{"formula": "1T-SnSe₂", "case": "[1-100] axis strained uniaxially by -1.5%", "xc": "DFT (LDA)", "frequency of the lowest Γ-point optical mode (negative values denote imaginary frequencies) [1/cm]": 127.7}
{"formula": "Ca2TiSnO6", "sg": "Pmm2", "xc": "rigid-ion Morse (force field)", "remark": "doubtful", "frequency of the lowest Γ-point optical mode (negative values denote imaginary frequencies) [1/cm]": 72.57}
{"formula": "NbTaC₂", "sg": "R-3m", "case": "+3% (0001) biaxial strain", "xc": "PET-MAD-S 1.6 (machine-learned potential)", "frequency of the lowest Γ-point optical mode (negative values denote imaginary frequencies) [1/cm]": 85.30}
{"formula": "VNbN₂", "sg": "P3m1", "xc": "DFT (PBE)", "frequency of the lowest Γ-point optical mode (negative values denote imaginary frequencies) [1/cm]": 119.0}
{"formula": "SnSi3", "sg": "P3m1", "case": "+1.6% uniaxial strain along [11-20]", "xc": "DFT (LDA)", "frequency of the lowest Γ-point optical mode (negative values denote imaginary frequencies) [1/cm]": 63.21}
{"formula": "In₄PAs₂Sb", "sg": "I-42m", "xc": "PET-OMAD-S (machine-learned potential)", "frequency of the lowest Γ-point optical mode (negative values denote imaginary frequencies) [1/cm]": 49.93}
{"formula": "Nb2C", "sg": "P-3m1", "case": "+0.8% biaxial strain in the (0001) plane", "xc": "DFT (PBEsol)", "frequency of the lowest Γ-point optical mode (negative values denote imaginary frequencies) [1/cm]": 154.8}
{"formula": "cubic SrTiO3", "sg": "Pm-3m", "case": "-2.4% biaxial strain in the (110) plane", "xc": "DFT (PBE)", "frequency of the lowest Γ-point optical mode (negative values denote imaginary frequencies) [1/cm]": -134.8, "direction-averaged optical dielectric constant": 6.304, "expt.": "unstrained SrTiO3 (Pm-3m): electronic permittivity = 6.2 (square of refractive index)"}
{"formula": "Ga₃PSb₂", "sg": "Imm2", "case": "-1.2% (010) biaxial strain", "xc": "MACE-MPA-0 (machine-learned potential)", "frequency of the lowest Γ-point optical mode (negative values denote imaginary frequencies) [1/cm]": 59.29}
{"formula": "ZnMg₂O₃", "sg": "Immm", "case": "+1% (010) biaxial strain", "xc": "DFT (PBE)", "frequency of the lowest Γ-point optical mode (negative values denote imaginary frequencies) [1/cm]": 131.5, "direction-averaged optical dielectric constant": 3.843}
{"formula": "B₂NP", "sg": "Cmm2", "case": "at 6 GPa", "xc": "GFN1-xTB (tight binding)", "frequency of the lowest Γ-point optical mode (negative values denote imaginary frequencies) [1/cm]": -181.0}
{"formula": "In₂BP₂As", "sg": "P3m1", "xc": "MACE-MPA-0 (machine-learned potential)", "frequency of the lowest Γ-point optical mode (negative values denote imaginary frequencies) [1/cm]": 40.29}